Computed values

According to r²SCAN+rVV10, the reaction MoCl5 → MoCl4* + Cl* at a full inhibitor layer of aniline (bound by aniline → aniline*; 1.8 per nm²), less one molecule per cell, on bare Pt(111) (1.67 nm² cell) (remark: not checked against measurements) has a transition-state energy relative to the separated reactants of -3.56 eV, an activation barrier from the adsorbed state of 0.24 eV, a shift of the transition-state energy by the inhibitor, inhibited less uninhibited surface, each at its best site of -0.46 eV and an energy of the adsorbed products relative to the separated reactants of -3.72 eV. At the ωB97M-V//r²SCAN+rVV10 level, the reaction O-H* + Ru(cymene)(chd) → O-Ru(cymene)(chd·H)* (Ru(cymene)(chd) = (1,3-cyclohexadiene)(p-cymene)ruthenium) at a full inhibitor layer of (dimethylamino)trimethylsilane (bound by SiMe3(NMe2) + H* → SiC3H9* + C2H7N; 0.7 per nm²) on methylated amorphous SiO2 (a model of SiOCH), with 2.8 Si-CH3 and 1.4 OH per nm² (1.45 nm² cell) (remark: not checked against measurements; from a constrained structure, not a true saddle; one patch of a glass that a learned potential made; the slab may have a lower form) shows a transition-state energy relative to the separated reactants of 0.82 eV, an activation barrier from the adsorbed state of 1.77 eV and a shift of the transition-state energy by the inhibitor, inhibited less uninhibited surface, each at its best site of 0.92 eV. According to rev-vdW-DF2//r²SCAN+rVV10, the reaction Ru(EtCp)2 → C14H17Ru* + H* (by C-H scission; Ru(EtCp)2 = bis(ethylcyclopentadienyl)ruthenium) at a full inhibitor layer of ethanethiol (bound by EtSH → C2H5S* + ½ H2; 6.3 per nm²), less one molecule per cell, on bare Ru(0001) surface (1.57 nm² cell) (remark: not checked against measurements; an unconfirmed saddle) has a transition-state energy relative to the separated reactants of 0.76 eV, an activation barrier from the adsorbed state of 1.29 eV and a shift of the transition-state energy by the inhibitor, inhibited less uninhibited surface, each at its best site of 2.59 eV. According to optB88-vdW//r²SCAN+rVV10, the reaction MoOCl4 → MoOCl3* + Cl* at a full inhibitor layer of butanal (bound by butanal → C4H7O* + ½ H2; 4.0 per nm²), less one molecule per cell, on bare W(110) surface (1.48 nm² cell) (remark: not checked against measurements; from a constrained structure, not a true saddle; the inhibitors move aside, over an unknown barrier) has a transition-state energy relative to the separated reactants of -3.10 eV and an activation barrier from the adsorbed state of 0.45 eV. At the PBE0-D3(BJ) on r²SCAN+rVV10 geometries level, the reaction B-N + H2 → B-H + H-N of one molecule with one B-N bond in amorphous sp²-BN (at one 1.44 Å bond picked as typical, with the attacked B bonded to 3 N, and the leaving N to 3 B at angles of 110° and 119° to the bond) (remark: barely checked against measurements; the glass is a bond-switching model; other bonds change too; probably about 0.2 eV too low, to judge by coupled cluster on molecules) shows a TS energy (relative to the isolated molecule and bare glass) of 1.82 eV and an E_act with respect to the molecule's most favorable state next to the bond of 1.90 eV. According to optB88-vdW//r²SCAN+rVV10, the reaction [C4H10O3P]* + Ru(tmm)(CO)3 → [C4H10O3P]Ru(tmm)(CO)2* + CO (Ru(tmm)(CO)3 = tricarbonyl(trimethylenemethane)ruthenium) at a full inhibitor layer of butylphosphonic acid (bound by BuPO3H2 + OH* → PC4H10O3* + H2O; 5.4 per nm²), less one molecule per cell, on amorphous Al2O3 with 7.2 OH per nm² (1.11 nm² cell) (remark: not checked against measurements; one patch of a glass that a learned potential made; the reference layer relaxed to a lower form; the slab has a lower form) has a transition-state energy relative to the separated reactants of 0.81 eV, an activation barrier from the adsorbed state of 1.62 eV, an energy of the adsorbed products relative to the separated reactants of 0.66 eV and a reaction energy to the fully separated products, referenced to the separated reactants of 1.02 eV. According to optB88-vdW//r²SCAN+rVV10, the reaction [C5H14NSi]* + Mo(MeCp)(CO)2(NO) → MeCp* + [C5H14NSi]Mo(CO)2(NO)* (Mo(MeCp)(CO)2(NO) = dicarbonyl(methylcyclopentadienyl)(nitrosyl)molybdenum) at a full inhibitor layer of (dimethylamino)trimethylsilane (bound by SiMe3(NMe2) → SiC5H14N* + ½ H2; 2.0 per nm²) on bare Mo(110) surface (1.54 nm² cell) (remark: not checked against measurements; from a constrained structure, not a true saddle) has a transition-state energy relative to the separated reactants of 1.59 eV and an activation barrier from the adsorbed state of 2.25 eV. According to r²SCAN+rVV10, the reaction [C4H9S]* + Hf(NMe2)4 → NMe2* + [C4H9S]Hf(NMe2)3 (Hf(NMe2)4 = tetrakis(dimethylamido)hafnium) at a full inhibitor layer of butanethiol (bound by BuSH → C4H9S* + ½ H2; 6.1 per nm²), less one molecule per cell, on bare Co(0001) surface (1.47 nm² cell) (remark: not checked against measurements; an inhibitor lifts off the surface, over an unknown barrier; from a constrained structure, not a true saddle) has a transition-state energy relative to the separated reactants of 3.19 eV and an activation barrier from the adsorbed state of 3.81 eV. At the r²SCAN+rVV10 level, the reaction O-H* + Ru(tmm)(CO)3 → O-Ru(CO)3(tmm·H)* (Ru(tmm)(CO)3 = tricarbonyl(trimethylenemethane)ruthenium) at a full inhibitor layer of (dimethylamino)trimethylsilane (bound by SiMe3(NMe2) + H* → SiC3H9* + C2H7N; 2.5 per nm²) on OH-terminated amorphous HfO2 (6.7 OH nm⁻²) (1.19 nm² cell) (remark: not checked against measurements; from a constrained structure, not a true saddle; one patch of a glass that a learned potential made) shows a transition-state energy relative to the separated reactants of 1.49 eV, an activation barrier from the adsorbed state of 2.21 eV and a shift of the transition-state energy by the inhibitor, inhibited less uninhibited surface, each at its best site of 1.19 eV. According to PBE0-D3(BJ) on r²SCAN+rVV10 geometries, the reaction P-O + HF → P-F + H-O of one molecule with one P-O bond in phosphosilicate glass (P/Si molar ratio 0.125, simulated as Si32P4O74) (lowest found in a search over such bonds) (remark: barely checked against measurements; the glass is a bond-switching model; probably about 0.2 eV too low, to judge by coupled cluster on molecules; a higher saddle may lie on the way; the H passes by way of another atom) has a TS energy (relative to the isolated molecule and bare glass) of 0.54 eV. According to ωB97M-V//r²SCAN+rVV10, the reaction Ru(chd)(CO)3 → RuC9H8O3(NH2)* (in which the surface's Si-N bond parts, with what it took from the surface in brackets; Ru(chd)(CO)3 = tricarbonyl(1,3-cyclohexadiene)ruthenium) at a full inhibitor layer of butanal (bound by butanal → C4H8O*; 0.9 per nm²) on amorphous Si3N4 surface with 4.3 NH2 nm⁻² and 4.3 NH nm⁻² (1.16 nm² cell) (remark: not checked against measurements; its edge-sharing tetrahedra may be unusually reactive; one patch of a glass that a learned potential made; the slab has a lower form) has a transition-state energy relative to the separated reactants of 0.72 eV, an activation barrier from the adsorbed state of 1.60 eV, a shift of the transition-state energy by the inhibitor, inhibited less uninhibited surface, each at its best site of -0.25 eV and an energy of the adsorbed products relative to the separated reactants of 0.29 eV. According to rev-vdW-DF2//r²SCAN+rVV10, the reaction MoO2Cl2 → MoO2Cl* + Cl* at a full inhibitor layer of butanal (bound by butanal → C4H7O* + ½ H2; 5.6 per nm²) on bare (100) face of TiN (1.78 nm² cell) (remark: not checked against measurements; from a constrained structure, not a true saddle; the top may be a constrained point on the way into the layer) has a transition-state energy relative to the separated reactants of 0.52 eV and a shift of the transition-state energy by the inhibitor, inhibited less uninhibited surface, each at its best site of 3.77 eV. According to HSE06-D3(BJ)//r²SCAN+rVV10, the reaction MoCl5 → MoCl4* + Cl* at a full inhibitor layer of acetylacetone (enol) (bound by Hacac + OH* → C5H7O2* + H2O; 2.8 per nm²), less one molecule per cell, on (0001) surface of wurtzite CoO bearing 5.7 bridging OH groups per square nanometre, representing cobalt native oxide (1.40 nm² cell) (remark: not checked against measurements) has a transition-state energy relative to the separated reactants of -3.77 eV and a shift of the transition-state energy by the inhibitor, inhibited less uninhibited surface, each at its best site of 0.46 eV. At the rev-vdW-DF2 on r²SCAN+rVV10 geometries level, the reaction Si-O + H2 → Si-H + H-O of one molecule with one Si-O bond in low-k organosilicate glass (SiCOH) with a 2:3 CH3:Si ratio (Si27C18O45H54 supercell) (lowest found in a search over such bonds) (remark: barely checked against measurements; the glass is a bond-switching model; probably about 0.2 eV too low, to judge by coupled cluster on molecules) shows a TS energy (relative to the isolated molecule and bare glass) of 2.35 eV. According to optB88-vdW//r²SCAN+rVV10, the reaction Ru(tmm)(CO)3 → Ru(tmm)(CO)2* + CO* (Ru(tmm)(CO)3 = tricarbonyl(trimethylenemethane)ruthenium) at a full inhibitor layer of acetylacetone (enol) (bound by Hacac → C5H7O2* + ½ H2; 2.7 per nm²) on bare Cu(111) surface (1.48 nm² cell) (remark: not checked against measurements; the inhibitors move aside, over an unknown barrier; the top may be a constrained point on the way into the layer) has a transition-state energy relative to the separated reactants of 0.39 eV and a shift of the transition-state energy by the inhibitor, inhibited less uninhibited surface, each at its best site of 0.43 eV. According to optB88-vdW//r²SCAN+rVV10, the reaction [C6H6N]* + Ru(tmm)(CO)3 → [C6H6N]Ru(tmm)(CO)2* + CO (Ru(tmm)(CO)3 = tricarbonyl(trimethylenemethane)ruthenium) at a full inhibitor layer of aniline (bound by aniline → C6H6N* + H*; 4.5 per nm²), less one molecule per cell, on bare C54 TiSi2(001) surface (1.57 nm² cell) (remark: not checked against measurements; from a constrained structure, not a true saddle; the slab has a lower form) has a transition-state energy relative to the separated reactants of 2.35 eV and an activation barrier from the adsorbed state of 3.18 eV. At the HSE06-D3(BJ)//r²SCAN+rVV10 level, the reaction O-H* + MoCl5 → O-MoCl4* + HCl at a full inhibitor layer of acetylacetone (enol) (bound by Hacac + OH* → C5H7O2* + H2O; 3.1 per nm²) on OH-terminated amorphous Ta2O5 (4.7 OH nm⁻²) (1.27 nm² cell) (remark: not checked against measurements; one patch of a glass that a learned potential made; the slab has a lower form) shows a transition-state energy relative to the separated reactants of 0.04 eV, an activation barrier from the adsorbed state of 1.15 eV, a shift of the transition-state energy by the inhibitor, inhibited less uninhibited surface, each at its best site of 2.49 eV, an energy of the adsorbed products relative to the separated reactants of -1.52 eV and a reaction energy to the fully separated products, referenced to the separated reactants of -1.05 eV. According to r²SCAN+rVV10, the reaction Si-CH3 + H2O → Si-OH + CH4 of one molecule with one Si-CH3 bond in organosilicate glass (SiCOH) with one methyl group to each Si (modelled as Si22C22O33H66) (at one 1.85 Å bond picked for a low transition state, with the attacked Si bonded to 2 O and 2 C, and the leaving C to 3 H and 1 Si at angles of 111°, 111° and 113° to the bond) (remark: barely checked against measurements; the glass is a bond-switching model; probably about 0.2 eV too low, to judge by coupled cluster on molecules) has a TS energy (relative to the isolated molecule and bare glass) of 1.59 eV and an E_act with respect to the molecule's most favorable state next to the bond of 2.07 eV. According to rev-vdW-DF2 on r²SCAN+rVV10 geometries, the reaction Si-H + NH3 → Si-NH2 + H2 of one molecule with one Si-H bond in Si44N62H26 supercell representing amorphous SiN:H with 20 at% H (lowest found in a search over such bonds) (remark: barely checked against measurements; the glass is a bond-switching model; probably about 0.2 eV too low, to judge by coupled cluster on molecules) has a TS energy (relative to the isolated molecule and bare glass) of 0.78 eV. At the r²SCAN+rVV10 level, the reaction O-H* + HfCl4 → O-HfCl3* + HCl at a full inhibitor layer of bis(dimethylamino)dimethylsilane (bound by SiMe2(NMe2)2 + H* → SiC4H12N* + C2H7N; 2.0 per nm²) on OH-terminated amorphous TiO2 (4.1 OH nm⁻²) (1.46 nm² cell) (remark: not checked against measurements; from a constrained structure, not a true saddle; one patch of a glass that a learned potential made; the products lie above the transition state) shows a transition-state energy relative to the separated reactants of -0.65 eV and a shift of the transition-state energy by the inhibitor, inhibited less uninhibited surface, each at its best site of 0.82 eV. At the PBE0-D3(BJ) on r²SCAN+rVV10 geometries level, the reaction Si-O + H2O → Si-OH + H-O of one molecule with one Si-O bond in non-crystalline Na2Si2O5 (mean over 3 typical bonds) (remark: barely checked against measurements; a learned potential made the glass; probably about 0.2 eV too low, to judge by coupled cluster on molecules; the search is unsure in glasses with a metal; at some sites the attacked bond doesn't fully break; at some sites it includes a lasting rearrangement of the glass; at some sites a higher saddle may lie on the way) shows a TS energy (relative to the isolated molecule and bare glass) of 1.16 eV. According to rev-vdW-DF2 on r²SCAN+rVV10 geometries, the reaction Si-O + H2O → Si-OH + H-O of one molecule with one Si-O bond in non-crystalline Al2SiO5 (mean over 3 typical bonds) (remark: barely checked against measurements; a learned potential made the glass; probably about 0.2 eV too low, to judge by coupled cluster on molecules; the search is unsure in glasses with a metal; at some sites the attacked bond doesn't fully break; at some sites a higher saddle may lie on the way) has a TS energy (relative to the isolated molecule and bare glass) of 1.35 eV. According to ωB97M-V//r²SCAN+rVV10, the reaction O-H* + BCl3 → O-BCl2* + HCl on a-Si2N2O with mixed termination (1.7 NH2 + 3.4 OH + 3.4 NH per nm²) (1.18 nm² cell) (remark: r2SCAN+rVV10 missed its lab check on barriers; a lower path may exist; a proton moves first, over the path's highest saddle; its edge-sharing tetrahedra may be unusually reactive; one patch of a glass that a learned potential made; the slab has a lower form) has a transition-state energy (relative to the separated reactants, after a proton's move) of -1.28 eV and a transition-state energy of a proton's move on adsorption (relative to the separated reactants) of -0.86 eV. At the RPBE//r²SCAN+rVV10 level, the reaction MoF6 → MoF4* + F* + F* (in which further bonds part too) on bare (100) face of TiC (1.21 nm² cell) (remark: r2SCAN+rVV10 missed its lab check on barriers; a lower path may exist; other bonds change too; the saddle covers only part of the step; the saddle may be that of another motion) shows a transition-state energy relative to the separated reactants of -1.35 eV and a highest barrier measured from an on-path minimum of -0.06 eV.